Simulation summary

crystal; symmetry; system; method; remark; result
InGa5P6 (indium gallium phosphide); P2; neutral vacancy on the phosphorus sublattice (V_P) (next to 3 Ga and 1 In), 24-atom cell, chemical potentials of the pure elements; PBEsol; -; defect formation energy 2.77 eV
Y2FePt3Si4 (yttrium iron platinum silicide); C222; indium incorporated on the silicon sublattice (In_Si) (site 1 of 3), 1 out of 12; r2SCAN+SOC; doubtful: it includes the strain energy of another functional's geometry; substitution energy 1.09 eV
YPdAs (yttrium palladium arsenide); P4/nmm; neutral helium interstitial (He_i), 24-atom supercell; r2SCAN+SOC; -; density of states within about 0.4 eV of the Fermi level 0.106 states/eV per atom
AgMn2AsTe4; I-42m; -; PBEsol; not the ground state; largest spin moment on one atom 3.988 μB
Sc-Ru-In compound Sc3Ru4In; C2/m; -; r²SCAN; -; "lattice constant a 7.834 Å; lattice constant b 4.525 Å; lattice constant c 7.818 Å; density 8.318 g/cm³; mean distance to the nearest neighbour 2.751 Å; mean distance from Sc to its 8 nearest neighbours 2.767 Å"
Ba-Rh-Au compound Ba5RhAu2; Pbam; (100) slab, 9.0 Å thick film; r²SCAN; -; work function 2.36 eV
Zr5NO2; C2/c; -; MVS; -; density of states within about 0.4 eV of the Fermi level 0.416 states/eV per atom
Mg2NiSi (magnesium nickel silicide); P6_3/mmc; (11-20) slab, 10.2 Å thick film; HISS; -; calculated band gap 0.00 eV